formula, symmetry, case, theory, remark, result
wurtzite GaN, P63mc, "interstitial O, net spin 1 μB at charge -1 and 0 μB at charge -2, in a metastable form at charge -2", HSE06 + one-dimensional multiphonon theory, "one charge is never the lowest (negative U); depends on where the coupling is taken; such values missed their lab check badly, and real capture can be far faster", "σ_n (direct multiphonon, 300 K, q = -1) 1.1e-19 cm²; σ_n (direct multiphonon, 150 K, q = -1) 1e-20 cm²; σ_n (direct multiphonon, 450 K, q = -1) 3.3e-19 cm²; electron capture coefficient C_n at 300 K by direct multiphonon capture, initial charge state -1 2.8e-12 cm³/s; E_σ for electron capture near 300 K, initial charge state q = -1 0.08 eV"
monoclinic HfO₂, No. 14, "phosphorus incorporated on the oxygen sublattice, at the O site with 3 Hf neighbors (average distance 2.08 Å), spin moment 0 μB in the +5 charge state and 1 μB in the +4 charge state, with the +4 charge state in a metastable structure", DD-r²SCAN + one-dimensional multiphonon theory with HSE06 coupling, "it has rearranged away from the named sites; one charge is never the lowest (negative U); other routes probably dominate; such values missed their lab check badly, and real capture can be far faster", "σ_n (direct multiphonon, 300 K, q = +5) 2.4e-21 cm²"
β-Si₃N₄, No. 176, "native silicon interstitial, spin state with total moment 1 μB for defect charge +1 and 0 μB for defect charge 0", HISS + one-dimensional multiphonon theory with HSE06 coupling, "the spin is unsure; other routes probably dominate; depends on where the coupling is taken; such values missed their lab check badly, and real capture can be far faster", "σ_n (direct multiphonon, 300 K, q = +1) 5e-21 cm²"
Si, -, "silicon vacancy paired with a substitutional indium impurity, spin state with total moment 0 μB for defect charge +1 and 1 μB for defect charge 0", DD-r²SCAN + one-dimensional multiphonon theory with HSE06 coupling, "it has rearranged away from the named sites; from an extrapolated curve; other routes probably dominate; such values missed their lab check badly, and real capture can be far faster", "direct non-radiative multiphonon capture cross-section for holes at 300 K, defect initially in charge state 0 3.2e-20 cm²"
alpha-quartz SiO₂, No. 154, "oxygen vacancy paired with sulfur incorporated on the oxygen sublattice, total magnetic moment 1 μB for q = +1 and 0 μB for q = 0, metastable configuration at q = +1", HSE06 + one-dimensional multiphonon theory, "one charge is never the lowest (negative U); depends on where the coupling is taken; such values missed their lab check badly, and real capture can be far faster", "direct non-radiative multiphonon capture cross-section for holes at 300 K, defect initially in charge state 0 6.5e-16 cm²; direct non-radiative multiphonon capture cross-section for holes at 150 K, defect initially in charge state 0 7.4e-16 cm²; direct non-radiative multiphonon capture cross-section for holes at 450 K, defect initially in charge state 0 7e-16 cm²; direct multiphonon hole capture coefficient at 300 K for the defect in charge state 0 3.7e-09 cm³/s; apparent activation energy E_σ for hole capture at charge 0, from the cross-section near 300 K 0.00 eV"
monoclinic ZrO2, P21/c, "Re on Zr's site, net spin 1 μB at charge +2 and 2 μB at charge +1", HISS + one-dimensional multiphonon theory with HSE06 coupling, "the host also self-traps holes; from an extrapolated curve; such values missed their lab check badly, and real capture can be far faster", "direct non-radiative multiphonon capture cross-section for holes at 300 K, defect initially in charge state +1 1.8e-21 cm²"
4H-SiC, P63mc, "Tc on Si's site, on the hexagonal site of Si, net spin 1 μB at charge 0 and 0 μB at charge -1", HISS + one-dimensional multiphonon theory with HSE06 coupling, "other routes probably dominate; such values missed their lab check badly, and real capture can be far faster", "σ_n (direct multiphonon, 300 K, q = 0) 5.1e-19 cm²"
monoclinic Ga₂O₃, -, "mercury incorporated on the gallium sublattice, 6-fold O-coordinated Ga site, mean distance 2.00 Å, total magnetic moment 2 μB for q = +1 and 1 μB for q = 0", HISS + one-dimensional multiphonon theory with HSE06 coupling, "the host also self-traps holes; depends on where the coupling is taken; such values missed their lab check badly, and real capture can be far faster", "direct non-radiative multiphonon capture cross-section for holes at 300 K, defect initially in charge state 0 2.9e-16 cm²"